formula, space group, system, theory, ionization potential (IP) [eV]
chalcopyrite CuGaTe2, I-42d, "(101) surface, ending in Te over Ga, from the bulk band edges", HSE, 5.16
SrNi2As2O8, R-3, "(01-12) facet, top layer O, then Ni, from the bulk band edges", HSE, 7.90
bridgmanite (MgSiO3), -, "(010) facet, top layer O, then Si, from the bulk band edges", r²SCAN, 7.98
ZnMgSeS, R3m, "(10-14) facet, top layer Zn, then SeS, from the bulk band edges", HSE, 6.37
LaSi2P6, Cmc2_1, "(110) facet, top layer 2 P, then LaSiP, from the bulk band edges", HSE, 5.52
angelellite (Fe4O11As2), -, "(001) facet, top layer O, then FeO, from the bulk band edges", r²SCAN+U, 6.93
BiF5, I4/m, "(210) surface, ending in 2 F (out of BiF5) over BiF3 (out of BiF5) and BiF5, from the bulk band edges", r²SCAN+rVV10, 11.05
Ag2CuPS4, I-4, "(001) surface, ending in Cu (out of AgCu) over 2 S, from the bulk band edges", HSE, 5.84
Ta2Co2AlSb, I-42d, "(101) surface, ending in half a plane of Co over TaSb, Co and TaAl, from the bulk band edges", HSE, 4.76
MnTi2O4, I41/a, "(001) surface, ending in half a plane of Mn over 2 O, from the bulk band edges", HSE, 4.56
Mn4OF6, P42/nmc, "(100) surface, ending in Mn2OF2 over 2 F, from the bulk band edges", HSE, 5.91
Mn2ZnF6, P4_2/mnm, "(100) facet, top layer 3 F, then ZnMn2, from the bulk band edges", r²SCAN+U, 7.24
CaAl9ZrO18B, P6_3/m, "(10-10) facet, top layer 2 O, then O and 3 O, from the bulk band edges", HSE, 8.88
TiScSbO6, P-31c, "(11-20) facet, top layer 2 O, then O, from the bulk band edges", r²SCAN, 7.75
Sr2SiTe2S2, P21/m, "(10-4) surface, ending in Sr0.5Te0.5 (out of Sr2SiTe2S2) over half a plane of Sr2SiTe2S2, Sr1.5SiTe1.5S2 (out of Sr2SiTe2S2) and Sr2SiTe2S2, from the bulk band edges", r²SCAN+rVV10, 3.43
Hf3GeO8, P-43m, "(100) facet, top layer 2 O, then 2 Hf, from the bulk band edges", HSE, 8.89
Pb2HF10P, P-1, "(10-1) facet, top layer 2 F, then F, from the bulk band edges", HSE, 8.97
IO2F, P2_12_12_1, "(100) facet, top layer F, then I and O, from the bulk band edges", HSE, 7.81
V4CaO9, P4/n, "(001) facet, top layer Ca, then 4 O and 4 V, from the bulk band edges", HSE, 5.37
C12H6KN4O2S, P21/m, "(001) surface, ending in H over H and C, from the bulk band edges", r²SCAN+rVV10, 3.88
CuN2H6Br, C2/c, "(001) facet, top layer H, then a half layer of Cu and NH, from the bulk band edges", r²SCAN+rVV10, 3.67
Al3GaAs4, P-43m, "(110) facet, top layer GaAlAs2, then Al2As2, from the bulk band edges", r²SCAN, 5.54
K2H6TeO10Se, C2/c, "(10-1) facet, top layer K, then H, from the bulk band edges", r²SCAN, 6.45
Rh2BaSi9, C2/c, "(010) facet, top layer a half layer of Si, then Ba, from the bulk band edges", r²SCAN, 4.48